r2SCAN meta-GGA run on interface between fcc Rh(111) and MnP-type PtSi(010), listed from the bottom up, matched at 16:3 surface cells, strained by up to 2.2%, each crystal's close-packed rows turned from the last one's by 8° (remark: this method missed its lab check; an idealized interface; it has moments that may be an artifact) finished: work of adhesion (between the lower Rh and the upper PtSi) = 3.57 J/m²
PBE0-D3(BJ) run on gas-phase reaction TaEt5 → TaEt4 + Et finished: Ta-C distance to the leaving ligand in the reactant = 2.182 Å, total Wiberg-Mayer bond order to the leaving ligand = 0.84, relaxed force constant of the bond that breaks = 195 N/m, Bader charge on the leaving ligand in the reactant = -0.43 e, electronic dissociation energy to unrelaxed fragments = 324 kJ/mol
r²SCAN+rVV10//PBE0-D3(BJ) run on gas-phase reaction Cu2I2 → 2 CuI (remark: not checked against measurements) finished: dissociation enthalpy at 298 K = 250.9 kJ/mol
B2GP-PLYP-D3(BJ)//ωB97X-D3(BJ) run on gas-phase electron-impact dissociative ionization SiHBrI + e⁻ → H⁺ + SiBrI + 2e⁻ (remark: not checked against measurements) finished: thermochemical threshold energy at 0 K = 15.63 eV
CCSD(T)//ωB97X-D3(BJ) run on gas-phase dissociation iPrOH → CH3CHOH + CH3, parent molecule: isopropanol (remark: not checked against measurements) finished: bond dissociation energy at 0 K = 3.67 eV
r²SCAN+rVV10 on rescaled rev-vdW-DF2 geometries run on Cl in place of one Cu atom 2.1 Å below the Cu(111) surface (remark: the same calculation in rev-vdW-DF2 missed its lab check on pure metals) finished: substitution energy (Cl taken from gaseous HCl minus ½ H2, Cu returned to solid Cu) = 2.31 eV, segregation energy (from the like site 4.1 Å deep, negative if this site is favored) = -0.17 eV
optB88-vdW//rev-vdW-DF2 run on RuH(PF2)(PF3)* dissociation into RuH(PF2)* and PF3* on Ru(0001) (remark: the same calculation in rev-vdW-DF2 missed its lab check; an earlier saddle may be higher) finished: activation barrier from the adsorbed reactant = 0.45 eV
G0W0@r²SCAN + r²SCAN relaxation energies run on cubic yttrium(III) oxide (Ia-3, #206), As atom occupying an O lattice site (remark: the host's gap may be too narrow; not converged with the cell's size; not checked against measurements) finished: transition level above valence band (+1/-1) = 3.73 eV
PBEsol ΔSCF on r²SCAN+rVV10 geometries run on fluorine-passivated Si(100)-2×1 surface with a single F on every dimer atom, O atom (in C7H5CoO2; bonded to C) of reacted CoCp(CO)2 (inserted into a surface Si-Si bond), coverage 0.85 per nm² (remark: its lab check passed, but had no case like this; other products may be lower) finished: core-level O 1s binding energy (from the vacuum level of the adsorbate-free surface, calibrated to one measured line) = 538.61 eV
r²SCAN-D4//ωB97X-D3(BJ) run on gas-phase reaction MoOCl4 + SiH(OSiH3)3 → MoH(OSi(OSiH3)3)Cl4, second reactant: a molecular model of a hydride; surface modeled: silica (remark: not checked against measurements) finished: activation enthalpy at 298 K (from separated reactants, singlet path) = 86.4 kJ/mol
HSE06 hybrid DFT run on 4H-SiC (P63mc), B on Si's site next to a vacancy of Si, on the hexagonal site of Si and the hexagonal site of Si, net spin 2 μB at charge -1 and 3 μB at charge -2, in a metastable form at charge -1 (remark: may be a broken-symmetry spin state; the spin is unsure; the pair isn't bound at some charges; such barriers missed their lab check, and real ones can be far lower) finished: classical capture barrier from the configuration-coordinate curves (electron capture at charge -1) = 1.50 eV, Marcus capture barrier (electron capture at charge -1) = 1.44 eV
r2SCAN meta-GGA run on F on O's site in amorphous InGaZnO4 of low density (5.53 g/cm³), at an O site originally bonded to Zn at 1.96 Å, In at 2.05 Å, In at 2.07 Å (remark: a learned potential made the glass; not checked against measurements; one site in one model; the ion has left its site, so it's more like an interstitial near a neutral vacancy) finished: transition level below conduction band (+1/-1) = -0.42 eV
ωB97M-V//ωB97X-D3(BJ) run on gaseous Zn(allyl), name: (allyl)zinc (remark: not checked against measurements) finished: vertical ionization energy = 7.06 eV, adiabatic ionization energy = 7.01 eV, vertical electron affinity = 1.04 eV, adiabatic electron affinity = 1.18 eV, anion vertical detachment energy = 1.27 eV
r²SCAN+rVV10//rev-vdW-DF2 run on Ru(acac)(CO)2 adsorbed on Ru/Si-terminated CsCl-type RuSi(110), acac: acetylacetonate (remark: the same calculation in rev-vdW-DF2 missed its lab check) finished: formation energy (against Ru(s), CH4(g), H2O(g) and H2(g)) = 8.15 eV
r²SCAN+rVV10 run on OH-containing amorphous SiO2 (OH/Si molar ratio 1/6, cell composition Si36O75H6), one CO2 molecule, at one cell's bottleneck, in a ring of 9 Si and 9 O atoms, centred 1.22 Å from the nearest atom of the undisturbed glass, closest contact C to O 2.44 Å (remark: not checked against measurements; the glass is a bond-switching model; a lower path may be missing) finished: barrier to permeation (highest point of the easiest path through the glass, relative to the free gas) = 1.14 eV, barrier to diffusion (highest point of the easiest path through the glass, relative to the lowest site) = 1.67 eV, zero-point correction to the barrier to permeation = 0.05 eV
r2SCAN meta-GGA run on amorphous In-Zn mixed oxide with a molar In-to-Zn ratio of 1:3, O atom (bonded to 1 In and 3 Zn at 1.91 to 2.22 Å), defect-free, quenched sample 3 (remark: such values missed their lab check; a learned potential made the glass) finished: quadrupole coupling C_Q of ¹⁷O = 1.31 MHz, field-gradient asymmetry η = 0.33
LAK + Landauer transport run on Σ83 (119)[1-10] symmetric tilt grain boundary in fcc Ir (remark: the same calculation in r2SCAN missed its lab check) finished: specific resistance = 0.603 fΩ m², mean electron reflection probability = 54.6 %, Landauer conductance per area = 0.9055 ×10¹⁵ S/m²
HSE06 hybrid DFT run on Y adsorbed on free-standing single-layer h-BN (remark: the conduction band edge is a weakly bound state; such values missed their lab check) finished: transition level below conduction band (+2/+1) = 6.23 eV, transition level below conduction band (+1/0) = 2.98 eV
r²SCAN+rVV10//rev-vdW-DF2 run on Sc(CH3C(O)CHC(CH2)O) adsorbed on Sc/Si-terminated ScSi(010) (axes c < a < b) (remark: the same calculation in rev-vdW-DF2 missed its lab check) finished: formation energy (against Sc(s), CH4(g), H2O(g) and H2(g)) = 2.48 eV
r²SCAN+rVV10 run on a 5-atom Ir cluster on TiN(111), with a full layer of O in the places of the next N, unreacted with the surface (remark: this method missed its lab check; rests on an intact structure that is metastable against reacting with the surface; an idealized termination) finished: energy of the heaped or upright form less the flat-lying form = -1.41 eV
r²SCAN+rVV10 run on a 5-layer stack of WSe2 in AbA BcB CbC BcB AbA stacking, sites lettered from the bottom, anions in capitals (remark: not checked against measurements) finished: mean electrostatic potential at layer 5's atoms minus layer 4's (from the bottom) = 39.4 mV, electron transfer upward from layer 4 to layer 5 = -1.33 ×10¹² cm⁻²
detailed balance with unit sticking on optB88-vdW//rev-vdW-DF2 run on atomic chlorine adsorbed on molybdenum (321) (remark: the same calculation in rev-vdW-DF2 missed its lab check on binding energies) finished: log10 of the desorption rate constant in s⁻¹ (200 °C) = -35.0, log10 of the desorption rate constant in s⁻¹ (300 °C) = -26.4, log10 of the desorption rate constant in s⁻¹ (400 °C) = -20.4
r²SCAN+rVV10 run on bare W(110), reaction Hf(NMe2)4 → C8H23HfN4* + H* (by C-H scission; Hf(NMe2)4 = tetrakis(dimethylamido)hafnium) at a full inhibitor layer of 1,3-dimethylimidazol-2-ylidene (bound by IMe → C5H7N2* + ½ H2; 3.4 per nm²), less one molecule per cell,, 1.48 nm² cell (remark: not checked against measurements) finished: transition-state energy (relative to the separated reactants) = -0.35 eV, activation barrier (from the adsorbed state) = 0.68 eV, shift of the transition-state energy by the inhibitor (inhibited less uninhibited surface, each at its best site) = 3.27 eV, reaction energy (from the separated reactants to the adsorbed products) = -1.42 eV
rev-vdW-DF2//PBE0-D3(BJ) run on gas-phase reaction CoCp2 → CoCp + Cp (remark: not checked against measurements; a ground state's spin is unsure) finished: reaction enthalpy at 298 K = 402.2 kJ/mol